At the r2SCAN level, orthorhombic Ca3PdGe3 (space group Cmcm, no. 63) shows an ε″ (interband, 3 eV) of 10 and an ε″ (interband, 5 eV) of 6.5. According to r2SCAN, orthorhombic MgZr5Ir6 (space group Immm, no. 71) has an ε″ (interband, 3 eV) of 16 and an ε″ (interband, 5 eV) of 14. At the r2SCAN level, tetragonal TiAl3 (space group I4/mmm, no. 139) shows an ε″ (interband, 0.5 eV) of 42, an ε″ (interband, 0.75 eV) of 33, an ε″ (interband, 1 eV) of 20, an ε″ (interband, 1.25 eV) of 24, an ε″ (interband, 1.5 eV) of 27 and an ε″ (interband, 2 eV) of 26. According to r2SCAN, Mg2ZrRh (space group I4/mmm) has an ε″ (interband, 3 eV) of 13 and an ε″ (interband, 5 eV) of 7.7. According to r2SCAN, tetragonal La2Ir4ZnP3 (space group P-4m2, no. 115) has an ε″ (interband, 0.5 eV) of 33, an ε″ (interband, 0.75 eV) of 16, an ε″ (interband, 1 eV) of 23, an ε″ (interband, 1.25 eV) of 21, an ε″ (interband, 1.5 eV) of 20 and an ε″ (interband, 2 eV) of 18. At the r2SCAN level, tetragonal LaPdAlSi2 (space group I-4m2, no. 119) shows an ε″ (interband, 3 eV) of 17 and an ε″ (interband, 5 eV) of 9.5. According to r2SCAN, ZrAu6Zn (space group C2/m) has an ε″ (interband, 0.5 eV) of 60, an ε″ (interband, 0.75 eV) of 48, an ε″ (interband, 1 eV) of 43, an ε″ (interband, 1.25 eV) of 37, an ε″ (interband, 1.5 eV) of 32 and an ε″ (interband, 2 eV) of 22. At the r2SCAN level, hexagonal SrNi2Ga9 (space group P6/mmm, no. 191) shows an ε″ (interband, 0.5 eV) of 95, an ε″ (interband, 0.75 eV) of 52, an ε″ (interband, 1 eV) of 38, an ε″ (interband, 1.25 eV) of 49, an ε″ (interband, 1.5 eV) of 55 and an ε″ (interband, 2 eV) of 34. According to r2SCAN, tetragonal Hf4Pd (space group I4/mmm, no. 139) has an ε″ (interband, 0.5 eV) of 67, an ε″ (interband, 0.75 eV) of 53, an ε″ (interband, 1 eV) of 44, an ε″ (interband, 1.25 eV) of 39, an ε″ (interband, 1.5 eV) of 24 and an ε″ (interband, 2 eV) of 20. According to r2SCAN, Ca2AgSn8 (space group P4/mmm) has an ε″ (interband, 3 eV) of 7.7 and an ε″ (interband, 5 eV) of 4.5. According to r2SCAN, cubic PtCuAgIn (space group F-43m, no. 216) has an ε″ (interband, 3 eV) of 5.2 and an ε″ (interband, 5 eV) of 5.2. According to r2SCAN, tetragonal UIr2Ge2 (space group P4/nmm, no. 129) has an ε″ (interband, 3 eV) of 13 and an ε″ (interband, 5 eV) of 9.6.